Computed values

When the etch step (*O)2SiF2 + F(g) → (*O)SiF3 + *O• (F• breaking the Si-O back bond, from the Si side) on am-SiO2 with 4.1 F per nm² of surface (one Si at the site coordinated before the step to F at 1.56 and 1.58 Å and O at 1.60 and 1.61 Å, 1.45 nm² simulation cell) is calculated with rev-vdW-DF2//r2SCAN+rVV10 (remark: not checked against measurements; one patch of a glass that a learned potential made; one site of one small amorphous model; the surface is metastable, as it has a lower form), the adsorption energy of the reactant in the initial state, negative when bound is -0.56 eV, the energy of the product relative to the separated reactants is -0.66 eV and the reaction energy from the separated reactants to the product, at the best site found is -1.06 eV.